Simulation summary

Within DFT (PBEsol), CdZnTe2 in P-4m2 (uniaxial strain ε = +3% along [110]) is found to have an electron band mass of 0.07 m0.
DyCu3B2 in P6/mmm was studied in DFT (r2SCAN), where its cell volume per atom equals 12 Å³ per atom.
An isolated sheet of Ga2SeS was studied in LDA+SOC, where its calculated energy gap equals 2.0 eV.
Within DFT (r2SCAN), Ti2Rh2Co2ZnAl in Fmm2 is found to have a formation enthalpy of -0.6 eV/atom.
PbSn2ZnSe4 in P4mm was studied in PET-MAD-S 1.6 (machine-learned potential), where its cell volume per atom equals 26 Å³ per atom.
CuAuAl2Se4 in I-4 (external pressure of 2 GPa) was studied in MACE-MPA-0 (machine-learned potential), where its cell volume per atom equals 23 Å³ per atom.
Pb4CdSnS6 in P2/m was studied in DFT (r2SCAN) (remark: doubtful: it includes the strain energy of another functional's geometry), where its formation enthalpy equals -0.6 eV/atom.
Within MS2, VTiTaC3 in Imm2 (remark: doubtful: it includes the strain energy of another functional's geometry) is found to have a formation enthalpy of -0.7 eV/atom.